Task: estimate the PBEsol result for ordered AlAs0.8Sb0.2 [R3m] (under uniaxial strain of +0.8% in the [0001] direction).
Answer: electron effective mass m* 0.32 m_e

Q: What does PBEsol give for Be3Zn3S4Se2 [Cm] (under uniaxial strain of +1% in the [001] direction)?
A: The electron effective mass m* is 0.21 m_e.

Q: What does PBEsol give for GaAlN2 [Cm] (-0.5% uniaxial strain along [010])?
A: The electron effective mass m* is 0.25 m_e.

Q: What does PBE give for marcasite-type FeP2 [Pnnm] (+4.5% biaxial strain in the (001) plane) (remark: doubtful: the gap is so narrow that the bands may be inverted)?
A: The electron effective mass m* is 1.03 m_e.

Task: estimate the LDA result for a sheet of ZrNBr (-2% biaxial strain in its plane).
Answer: electron effective mass m* 0.56 m_e

Task: estimate the vdW-DF-cx result for Cu2GaScO4 [P-3m1].
Answer: electron effective mass m* 0.45 m_e

Task: estimate the PBE result for Zr2N2O [Cc] (lattice parameters set to Ti2N2O values) (remark: doubtful).
Answer: electron effective mass m* 0.77 m_e

Q: What does rev-vdW-DF2 give for α-mercurous molybdate [C2/c] (under uniaxial strain of +1.6% in the [001] direction)?
A: The electron effective mass m* is 0.55 m_e.

Task: estimate the PBEsol result for a 2D sheet of BiInSb4Te9 (in-plane strain: -0.8%, biaxial).
Answer: electron effective mass m* 0.50 m_e

Q: What does PBE give for LaYBr3Cl3 [P-6] (remark: doubtful)?
A: The electron effective mass m* is 3.56 m_e.

Q: What does r2SCAN+D3(BJ) give for LiAgIn2S4 (lithium silver indium sulfide) [I-4]?
A: The electron effective mass m* is 0.23 m_e.

Q: What does r2SCAN give for ordered K0.5Li0.5HS [P-4m2]?
A: The electron effective mass m* is 0.50 m_e.

Task: estimate the PBE result for Sc5Ga2N7 (scandium gallium nitride) [R-3m].
Answer: electron effective mass m* 0.38 m_e

Q: What does PBE give for ordered LiNb0.5Ta0.5O3 [R-3]?
A: The electron effective mass m* is 0.62 m_e.

Q: What does PBEsol give for CuPt-type In0.5Ga0.5P (biaxially strained by +1.5% in the (0001) plane)?
A: The electron effective mass m* is 0.08 m_e.
As measured, In0.5Ga0.5P (partially ordered, R3m) has an electron mass of 0.08 m_e (film, from linear shift of interface free-electron to acceptor line in GaAs/In0.5Ga0.5P heterostructure, magneto-photoluminescence).

Task: estimate the PBEsol result for KTaO3 [Pm-3m] (-1% biaxial strain in the (001) plane).
Answer: electron effective mass m* 0.38 m_e
As measured, unstrained KTaO3 (perovskite, Pm-3m) has an electron mass of 0.8 m_e (density-of-states, Seebeck coefficient).

Q: What does PBE+D3 give for LuGaAl2O6 (lutetium gallium aluminum oxide) [R3] (biaxially strained by +2.4% in the (10-10) plane)?
A: The electron effective mass m* is 0.35 m_e.

Task: estimate the PBE+U result for Cu2PtWO6 [R-3] (remark: doubtful: the gap is so narrow that the bands may be inverted).
Answer: electron effective mass m* 0.49 m_e

Q: What does PBE give for PbCdSSe [P3m1]?
A: The electron effective mass m* is 0.28 m_e.

Task: estimate the LAK result for M'-lutetium tantalate (under uniaxial strain of +1.5% in the [010] direction) (remark: doubtful).
Answer: electron effective mass m* 2.10 m_e

Q: What does LDA give for TlO4Cl [F-43m] (+3% equibiaxial strain in (001), other strain components zero)?
A: The electron effective mass m* is 0.75 m_e.

Task: estimate the PBEsol result for Sr2ZrSnO6 (strontium zirconium tin oxide) [I4/m] (biaxially strained by +0.75% in the (001) plane).
Answer: electron effective mass m* 0.51 m_e

Q: What does r2SCAN+D3(BJ) give for SrCdF4 [P4/mmm]?
A: The electron effective mass m* is 0.52 m_e.

Task: estimate the PBEsol+D3(BJ) result for GaAl3N4 [P-4m2] (-3.6% biaxial strain in the (110) plane).
Answer: electron effective mass m* 0.37 m_e

Q: What does r2SCAN give for AlBN2 [P3m1] (+3% equibiaxial strain in (0001), other strain components zero) (remark: doubtful)?
A: The electron effective mass m* is 0.92 m_e.

Task: estimate the PBEsol result for InScO3 (indium scandium oxide) [P63/mmc] (+1.5% equibiaxial strain in (0001), other strain components zero).
Answer: electron effective mass m* 0.29 m_e

Task: estimate the r2SCAN result for ordered SrZr0.5Ti0.5O3 [Pmm2] (at a pressure of 4 GPa).
Answer: electron effective mass m* 1.39 m_e

Task: estimate the LAK result for Pb2ZrTiO6 [I4mm] (remark: doubtful).
Answer: electron effective mass m* 0.99 m_e

Task: estimate the PBE result for ordered Ge0.5Si0.5O2 [P63] (at a pressure of 12 GPa).
Answer: electron effective mass m* 0.52 m_e

Q: What does rev-vdW-DF2 give for ordered Sn0.5Ge0.5Se [Pmc21] (+1% equibiaxial strain in (001), other strain components zero) (remark: doubtful)?
A: The electron effective mass m* is 0.26 m_e.

Q: What does PBE give for zinc telluride [F-43m]?
A: The electron effective mass m* is 0.08 m_e.
In experiments on it, the electron mass is 0.122 m_e (cubic).

Task: estimate the LDA result for CdInAlO4 (cadmium indium aluminum oxide) [R3m] (+1.5% equibiaxial strain in (0001), other strain components zero).
Answer: electron effective mass m* 0.21 m_e